DFT results

Li2HgBr4 in I-42m
functional: DFT-r2SCAN
volume: 29 Å³ per atom

ScPtZn2 in Fm-3m
functional: optB88-vdW
remark: doubtful: it includes the strain energy of another functional's geometry
formation energy: -0.7 eV per atom

moncheite (PtTe2), uniaxially strained by +1% along [11-20]
functional: DFT-HSE06
density of states within about 0.2 eV of the Fermi level: 0.313 states/eV per atom
mean Fermi velocity: 5.400 10⁵ m/s
energy relative to the unstrained cell: 0.957 meV/atom
uniaxial stress, positive in tension: 1.212 GPa

SnZn3Te4 in P-43m
functional: PET-OMat-S (machine-learned potential)
formation energy: -0.3 eV per atom

Sc2Se2Te in Immm
functional: DFT-PBEsol
bulk modulus: 45 GPa

FePdCu2 in P4mm
functional: r2SCAN+rVV10
density of states within about 0.2 eV of the Fermi level: 0.485 states/eV per atom
mean Fermi velocity: 5.129 10⁵ m/s
spin polarisation near the Fermi level: -44.50 %
largest spin moment on one atom: 3.166 μB

Hf3Si4C7 in R3m
functional: DFT-HSE06
remark: doubtful
hole mass (harmonic mean over directions): 0.668 m_e

SrMgPt2Al in I-4m2, lattice fixed to that of CaMgPt2Al
functional: SevenNet-0 (machine-learned potential)
remark: without LO-TO splitting
highest zone-center phonon: 308 cm⁻¹

Hg3SSeTe in Imm2
functional: r2SCAN0
theoretical band gap: 0.5 eV

Ba3SrHf4O12 in Amm2, +1.2% biaxial strain in the (001) plane
functional: DFT-PBEsol
remark: without LO-TO splitting
highest zone-center phonon: 797 cm⁻¹

NiSnF6 in R-3, uniaxially strained by -2% along [0001]
functional: MACE-MPA-0 (machine-learned potential)
energy relative to the unstrained cell: 1.190 meV/atom
uniaxial stress, positive in tension: -1.281 GPa

PbMnF6 in R-3
functional: DFT-HSE06
volume: 17 Å³ per atom

KTiF2Cl2 in P4/mmm
functional: PET-OMat-S (machine-learned potential)
lowest optical phonon at the zone centre (negative if imaginary): 76.83 cm⁻¹

Y2ZrO3 in I4/mmm
functional: DFT-r2SCAN
remark: without LO-TO splitting
highest zone-center phonon: 453 cm⁻¹

AgAuN4Te2 in P-1
functional: HISS
theoretical band gap: 0.7 eV

HfZrV10 in C2/m, biaxially strained by -1.6% in the (001) plane
functional: DFT-r2SCAN
density of states within about 0.4 eV of the Fermi level: 1.564 states/eV per atom
energy relative to the unstrained cell: 3.349 meV/atom
mean in-plane stress, positive in tension: -2.125 GPa

VAl2W3 in P4/mmm
functional: MACE-MPA-0 (machine-learned potential)
remark: without LO-TO splitting
highest zone-center phonon: 317 cm⁻¹

BaHgAsH in P4/nmm
functional: DFT-HSE06
remark: doubtful: it relaxed to a cell whose proportions differ from the given one's by over 8%
density of states within about 0.2 eV of the Fermi level: 0.069 states/eV per atom

BeCdGeS3O in P1, biaxially strained by -2% in the (010) plane
functional: DFT-r2SCAN
longest distance from Be to its first shell of neighbours: 1.567 Å
strain normal to the (010) plane: 1.635 %

Y2Sc3In2N7 in R3m, -3% biaxial strain in the (0001) plane
functional: DFT-r2SCAN
energy relative to the unstrained cell: 32.84 meV/atom
mean in-plane stress, positive in tension: -14.53 GPa

K2FeGeTe4 in I-42m, -1% uniaxial strain along [001]
functional: M06-SX
largest spin moment on one atom: 3.633 μB
energy relative to the unstrained cell: 0.776 meV/atom
uniaxial stress, positive in tension: -0.591 GPa

brannerite-type MnV2O6 in C2/m
functional: DFT (LDA)
remark: doubtful: it includes the strain energy of another functional's geometry
formation energy: -2.4 eV per atom
expt.: formation enthalpy = -477.9 kcal/mol (powder, 298.15 K, from the elements, solution calorimetry)

Pt2Ag5 in C2/m
functional: r2SCAN+rVV10
volume: 16 Å³ per atom

ZrIrGe in P-6m2
functional: vdW-DF-cx
formation energy: -0.9 eV per atom